Calculated properties

DFT (r2SCAN) predicts that the 121Sb Mössbauer spectrum of La3Cd2Sb3O14 (R-3m) has an isomer shift (IS) at the Sb site relative to InSb of 7.92 mm/s, a Mössbauer quadrupole coupling of antimony of 6.58 mm/s, an antimony electric field gradient (Vzz) of -15.0 ×10²¹ V/m² and a quadrupole asymmetry parameter for antimony of 0.04.
DFT (r2SCAN) gives the 121Sb Mössbauer spectrum of Au5Sb (gold antimonide) (#123) an isomer shift (IS) at the Sb site relative to InSb of -3.93 mm/s, a Mössbauer quadrupole coupling of antimony of 3.25 mm/s, an antimony electric field gradient (Vzz) of -7.41 ×10²¹ V/m² and a quadrupole asymmetry parameter for antimony of 0.00.
DFT (r2SCAN) predicts that the 121Sb Mössbauer spectrum of Nb6PtSb (niobium platinum antimonide) (#200) has an isomer shift (IS) at the Sb site relative to InSb of 3.09 mm/s and a Mössbauer quadrupole coupling of antimony of 0.00 mm/s.
DFT (r2SCAN) gives the 121Sb Mössbauer spectrum of BiMg2SbO6 (#146) an isomer shift (IS) at the Sb site relative to InSb of 7.65 mm/s, a Mössbauer quadrupole coupling of antimony of -0.73 mm/s, an antimony electric field gradient (Vzz) of 1.66 ×10²¹ V/m² and a quadrupole asymmetry parameter for antimony of 0.00.
DFT (r2SCAN) gives the 121Sb Mössbauer spectrum of Ag5Au6Sb (Immm) an isomer shift (IS) at the Sb site relative to InSb of -2.57 mm/s, a Mössbauer quadrupole coupling of antimony of -3.21 mm/s, an antimony electric field gradient (Vzz) of 7.33 ×10²¹ V/m² and a quadrupole asymmetry parameter for antimony of 0.39.
r²SCAN+rVV10 gives the 121Sb Mössbauer spectrum of RbLiSnSb2 (I-4m2) an isomer shift (IS) at the Sb site relative to InSb of -0.72 mm/s, a Mössbauer quadrupole coupling of antimony of 18.91 mm/s, an antimony electric field gradient (Vzz) of -43.1 ×10²¹ V/m² and a quadrupole asymmetry parameter for antimony of 0.39.
r²SCAN+rVV10 gives the 121Sb Mössbauer spectrum of CsNa2SbCl6 (#146) an isomer shift (IS) at the Sb site relative to InSb of -10.12 mm/s, a Mössbauer quadrupole coupling of antimony of 1.99 mm/s, an antimony electric field gradient (Vzz) of -4.53 ×10²¹ V/m² and a quadrupole asymmetry parameter for antimony of 0.00.
DFT (r2SCAN) predicts that the 121Sb Mössbauer spectrum of PdSbAs2 (#12) has an isomer shift (IS) at the Sb site relative to InSb of -2.55 mm/s, a Mössbauer quadrupole coupling of antimony of -8.59 mm/s, an antimony electric field gradient (Vzz) of 19.6 ×10²¹ V/m² and a quadrupole asymmetry parameter for antimony of 0.89.
DFT (r2SCAN) gives the 121Sb Mössbauer spectrum of Ag2TaSbO6 (#225) an isomer shift (IS) at the Sb site relative to InSb of 9.53 mm/s and a Mössbauer quadrupole coupling of antimony of 0.00 mm/s.
DFT (r2SCAN) predicts that the 121Sb Mössbauer spectrum of Ni5Ga2Sb (I4/mmm) has an isomer shift (IS) at the Sb site relative to InSb of 2.91 mm/s, a Mössbauer quadrupole coupling of antimony of -1.78 mm/s, an antimony electric field gradient (Vzz) of 4.05 ×10²¹ V/m² and a quadrupole asymmetry parameter for antimony of 0.00.
DFT (r2SCAN) predicts that the 121Sb Mössbauer spectrum of SbP2O7 (#14) has an isomer shift (IS) at the Sb site relative to InSb of -3.25 mm/s, a Mössbauer quadrupole coupling of antimony of -1.51 mm/s, an antimony electric field gradient (Vzz) of 3.44 ×10²¹ V/m² and a quadrupole asymmetry parameter for antimony of 0.40.
r²SCAN+rVV10 predicts that the 121Sb Mössbauer spectrum of ThSb (thorium antimonide) (#225) has an isomer shift (IS) at the Sb site relative to InSb of 1.44 mm/s and a Mössbauer quadrupole coupling of antimony of 0.00 mm/s.